HSE06 hybrid DFT predicts that Cu7Zn2Ga2 [Imm2] (remark: doubtful: it includes the strain energy of another functional's geometry) has a formation enthalpy of -0.1 eV atom⁻¹.

DFT-LDA gives the point defect v_P^0 (next to 2 B) in AlB2P2As [Cmc21] (72-atom supercell) a total spin moment m_s of the cell of 0.987 μ_B and a maximum atom-resolved spin moment of 0.525 μ_B.

r²SCAN+rVV10 predicts that LaTeO [Cmce] has a DOS within ~0.4 eV of E_F of 0.180 states/eV per atom.

MACE-MPA-0 (machine-learned potential) predicts that TaW5Mo [Fmm2] has a mean atomic volume of 16 Å^3/atom.

MACE-MPA-0 (machine-learned potential) predicts that FeRh3Al2 [P4/mmm] has a formation enthalpy of -0.8 eV atom⁻¹.

HSE06 hybrid DFT predicts that a neutral O vacancy in CsO4Br [I41/amd] (24-atom cell, from the pure elements) has an energy of formation of -0.6 eV.

AM05 gives the point defect Ta_Zr in Hf4ZrCu [P4/mmm] (sublattice concentration 1/4) a DOS within ~0.4 eV of E_F of 1.056 states/eV per atom.

r2SCAN meta-GGA gives the point defect v_O^0 (site 3 of 4) in ScAgP2O7 [C2] (vs. pure elements, 33 atoms/cell) (remark: doubtful: it includes the strain energy of another functional's geometry) an energy of formation of 4.8 eV.

r2SCAN meta-GGA predicts that InPS2Se2 [C2] (remark: doubtful: it includes the strain energy of another functional's geometry) has a formation enthalpy of -0.4 eV atom⁻¹.

r2SCAN meta-GGA gives the (100) face of In3Ga2Sn2 [C2/m] (10.2 Å thick) (remark: doubtful: it includes the strain energy of another functional's geometry) a surface energy σ of 0.4 J m-2.

HSE06 hybrid DFT predicts that the (10-11) face of Mg4Au2In [R-3m] (11.9 Å thick) has a work function Φ of 3.7 eV.

r2SCAN meta-GGA gives Ag2SnS2Se [Cmc21] a mean atomic volume of 26 Å^3/atom.